formula, system, functional, remark, result
amorphous In-Zn-O with In:Zn = 2:1, "In atom (with a share of the trapped electrons; neighbours O at 2.12, 2.15, 2.18 and 2.22 Å; nearest metal In at 2.78 Å; 1.96 Å from the defect) at an O vacancy (charge 0; the missing O was bonded to 3 In; nearest metals In at 1.9 Å, In at 2.0 Å, In at 2.5 Å, Zn at 3.0 Å and Zn at 3.1 Å)", DFT-r2SCAN, "such values missed their lab check, which had only other elements; a learned potential made the glass", quadrupole coupling C_Q of ¹¹⁵In -147 MHz; field-gradient asymmetry η 0.49
amorphous In-Ga-Zn-O (In:Ga:Zn = 1:3:6), "In atom (bonded to 5 O and 1 H; to 6 O without the defect; 1.94 Å from the defect) at an O vacancy holding one H (charge -1; as H on metal; the missing O was bonded to 3 In and 1 Zn; nearest metals In at 2.1 Å, Zn at 2.3 Å, In at 2.4 Å, In at 2.4 Å and In at 3.1 Å)", HSE06 on r²SCAN geometries, "such values missed their lab check, which had only other elements; a learned potential made the glass; it may ionize in a larger cell; metals trap two of the electrons, and in HSE06 such forms are almost never as stable as charge +1", quadrupole coupling C_Q of ¹¹⁵In 256 MHz
amorphous In2O3, "In atom (bonded to 6 O at 2.02 to 2.49 Å), defect-free, quenched sample 6", DFT-r2SCAN, "such values missed their lab check, which had only other elements; a learned potential made the glass", quadrupole coupling C_Q of ¹¹⁵In -304 MHz; field-gradient asymmetry η 0.34
amorphous In-Ga-Zn-O (In:Ga:Zn = 4:1:1), "In atom (bonded to 5 O; to 6 O without the defect; 2.57 Å from the defect) at an O vacancy holding two H (charge +2; as one H on metal and a hydroxyl; the missing O was bonded to 4 In; nearest metals In at 2.1 Å, In at 2.3 Å, In at 2.5 Å, In at 2.6 Å and Ga at 3.3 Å)", HSE06 on r²SCAN geometries, "such values missed their lab check, which had only other elements; a learned potential made the glass", quadrupole coupling C_Q of ¹¹⁵In -304 MHz